DFT results

At the PBEsol ΔSCF on r2SCAN+rVV10 geometries level, a surface Hf atom (bonded to 6 O, and to N of the adsorbate; 1.5 Å below the adsorbate-free surface's top heavy atom) beside intact adsorbed HfCp(NMe2)3 on hydroxylated monoclinic HfO2(-111), with 2.3 terminal OH and 2.3 bridging OH per nm² (coverage 0.76 per nm²) (remark: its lab check passed, but had no case like this; less sure for a transition metal in a compound) shows a XPS chemical shift of Hf 4f7/2 from the substrate component of 0.10 eV.